DFT results

HSE06 ΔSCF on r2SCAN geometries gives an In atom (neighbours O at 2.06, 2.07, 2.11 and 2.30 Å; H at 1.79 Å; nearest metal Ga at 3.04 Å; 1.79 Å from the defect) at an O vacancy holding two H (charge +2; as one H on metal and a hydroxyl; the missing O was bonded to 2 In and 2 Zn; nearest metals In at 2.0 Å, In at 2.2 Å, Zn at 2.2 Å, Zn at 2.3 Å and Ga at 3.4 Å) in amorphous InGaZnO4 of low density (5.24 g/cm³) (remark: not checked against measurements; a learned potential made the glass; without the cell's charged background, about 0.2 eV higher per unit of positive charge) an In 3d core-level binding energy shift relative to the In average in the defect-free film of 0.36 eV.